Calculated properties

B2 ZrRu (Pm-3m) | DFT-r2SCAN (remark: doubtful) | mean Fermi velocity ⟨v_F⟩ 6.651 10⁵ m/s